Formula, System, Theory, Remark, "Transition-state energy relative to that on the clean surface, both referenced to the gas phase [eV]"
reaction Ru(CH2CHCH2)2(cod)* → Ru(CH2CHCH2)2* + cod* on Ru(0001) precovered with 7.5 O per nm², "1.59 nm² cell, cod: 1,5-cyclooctadiene", rev-vdW-DF2, this method missed its lab check on clean surfaces' barriers; the clean surface's value is doubtful; it binds differently on the clean surface, 0.03
the reaction Ir(MeCp)(cod)* → Ir(cod)* + (MeCp)* on Ir(211) precovered with 1.1 (MeCp) per nm², "1.82 nm² cell, cod: 1,5-cyclooctadiene", r2SCAN+rVV10//rev-vdW-DF2, the same calculation in rev-vdW-DF2 missed its lab check on clean surfaces' barriers; it binds differently on the clean surface, 0.54
N2H4* → 2 NH2* on N(CH3)2-precovered Mo(110) (4.5 N(CH3)2/nm²), supercell area of 1.12 nm², RPBE//rev-vdW-DF2, "the barrier may be too high, as the path starts above the reactants' lowest state; the layer rearranges into a higher form than its reference, and a lower one may exist", 2.04
reaction (CH3)2NNH2* → N(CH3)2* + NH2* on Rh(111) precovered with 1.3 hfac per nm², "1.57 nm² cell, hfac: hexafluoroacetylacetonate", r2SCAN+rVV10//rev-vdW-DF2, the same calculation in rev-vdW-DF2 missed its lab check on clean surfaces' barriers; the slab's lower magnetic state isn't used; the clean surface's cell may differ in width, -0.25